Simulation summary

| compound | system | theory | isotropic ¹³C hyperfine coupling constant [MHz] | axial component b of the carbon-13 hyperfine tensor (A∥ = a + 2b) [MHz] | spin density integrated over the atom's Voronoi cell [electrons] |
|---|---|---|---|---|---|
| beta-SiC | Pt at the Si position (Pt_Si), 3C polytype, charge -1, spin 3/2, about Td symmetry, nucleus: C with 4 Si at 1.89 Å, 5.66 Å from the atom with the most spin, mean of 12 alike | hybrid DFT (HSE06) | 0.40 | 0.12 | 0.001 |